Calculated properties

| Crystal | Space group | Case | Functional | Remark | ΔE$_{sub}$ [eV] |
|---|---|---|---|---|---|
| alpha-cristobalite GeO$_2$ | - | Pb substituting for Ge, 1-in-8 replacement | N12 | doubtful: it includes the strain energy of another functional's geometry | 3.75 |
| hexagonal Rh$_3$W | P6$_3$/mmc | In substituting for W, 1-in-6 replacement | r2SCAN+SOC | doubtful: it includes the strain energy of another functional's geometry | 0.09 |
| monoclinic AuSrSbSe$_3$ | P2$_1$/m | La substituting for Sr, 1-in-4 replacement | MACE-MPA-0 (machine-learned potential) | - | -0.59 |
| orthorhombic PdBaCl$_4$ | Pbcn | Sb substituting for Pd, 1-in-4 replacement | r2SCAN+D3(BJ)-ATM | - | -0.03 |
| Pt2PdZn4 | I4/mmm | Li substituting for Zn, 1 in 16 | GGA-PBEsol | - | -0.23 |
| hexagonal Sn$_3$Zr$_5$C | P6$_3$/mcm | In substituting for Sn, 1-in-12 replacement | PET-MAD-S 1.6 (machine-learned potential) | - | 0.64 |
| Sr2Mg4Sn3Ge | C222 | Sb substituting for Sn (4-fold site), 1 in 9 | GGA-PBEsol | - | -0.30 |
| reidite (ZrSiO4) | I41/a | V substituting for Si, 1 in 4 | r2SCAN meta-GGA | - | 1.27 |
| tetragonal HfScP$_2$ | I4$_1$/amd | Zr substituting for Hf, 1-in-8 replacement | GGA-PBEsol | - | -0.23 |
| monoclinic NiRhScSi$_3$ | C2/m | Sn substituting for Si (3-fold site), 1-in-24 replacement | SCAN+rVV10 | doubtful: it includes the strain energy of another functional's geometry | 0.85 |
| SrAg2GaGe | I4mm | Zn substituting for Ag, 1 in 10 | HSE06 hybrid DFT | doubtful: it includes the strain energy of another functional's geometry | -0.23 |
| enargite-type Cu$_3$PS$_4$ | - | Mn substituting for Cu (site 1 of 2), 1-in-12 replacement | DFT-LDA | doubtful: it includes the strain energy of another functional's geometry | 1.14 |
| trigonal MoNb$_2$TaC$_2$ | P3m1 | Sn substituting for Ta, 1-in-4 replacement | HSE06 hybrid DFT | - | 3.36 |
| tetragonal Y$_4$CSn$_2$ | I4/mmm | Sb substituting for Sn, 1-in-10 replacement | GGA-PBEsol | - | -0.50 |
| hexagonal Ni$_{12}$Sc$_2$P$_7$ | P-6 | Hf substituting for Sc (15-fold site), 1-in-4 replacement | HSE06 hybrid DFT | - | 0.34 |
| Sr2NiZn3Ga4 | C222 | Hg substituting for Ga (site 1 of 3), 1 in 12 | PET-OMAD-S (machine-learned potential) | - | 0.17 |
| zinc-blende HgSe | F-43m | Be substituting for Hg, 1-in-16 replacement | vdW-DF3-opt1 | - | -1.05 |
| Cu3Au-type Ir$_3$Ti | - | Mn substituting for Ti, 1-in-8 replacement | MACE-MPA-0 (machine-learned potential) | - | 2.44 |
| rhombohedral Bi2Se3 | R-3m | Sc substituting for Bi, 1 in 14 | HSE06 hybrid DFT | doubtful: it includes the strain energy of another functional's geometry | -3.78 |
| IrCuIn4 | Fmmm | Fe substituting for Cu, 1 in 4 | r2SCAN meta-GGA | doubtful: it includes the strain energy of another functional's geometry | 0.32 |
| tetragonal Ba$_4$P$_2$S | I4$_1$/amd | Sb substituting for P, 1-in-8 replacement | r2SCAN+SOC | doubtful: it includes the strain energy of another functional's geometry | 0.26 |
| Mo6IrCu | Pm-3 | Pt substituting for Cu, 1 in 4 | r2SCAN meta-GGA | - | -1.02 |
| cubic FeSi | Pm-3m | As substituting for Fe, 1-in-16 replacement | r2SCAN meta-GGA | - | 5.92 |
| monoclinic AlAgSe$_2$O$_8$ | C2/m | Ta substituting for Se, 1-in-8 replacement | r2SCAN meta-GGA | - | -6.44 |